Calculated properties

Mg2ZrIr3 (010) surface in Cmmm, 13.4 Å thick film by LDA -> vacuum work function 4.71 eV
InGa6As7 in Cm, bismuth-for-arsenic substitution (site 5 of 7), on 1 of 21 sublattice sites by LDA (remark: doubtful: it includes the strain energy of another functional's geometry) -> energy of substitution 0.94 eV
AuAgIn, (001) thin film, t ≈ 9 Å, outermost Au atoms replaced with Cu by PBEsol -> computed energy gap 0.00 eV
W3Mo2Ni in Amm2 by EAM (force field) -> lowest q = 0 optical phonon frequency ν_opt (minus sign if imaginary) 113.3 cm⁻¹
SnCoGe in F-43m, arsenic-for-germanium substitution, on 1 of 8 sublattice sites by r2SCAN -> average DOS within approximately ±0.4 eV of the Fermi level 0.510 states/eV per atom
CaMg2Au2 in P2/m, silver-for-gold substitution, on 1 of 12 sublattice sites by HSE06 -> energy of substitution 0.87 eV
Ba2Pt5Ga4 in Fmmm, zinc-for-gallium substitution, on 1 of 12 sublattice sites by r2SCAN+SOC (remark: doubtful: it includes the strain energy of another functional's geometry) -> energy of substitution 0.32 eV
MgLa2FeSe3S3 in R3 by MACE-MPA-0 (machine-learned potential) -> cell volume per atom 22.4 A^3/atom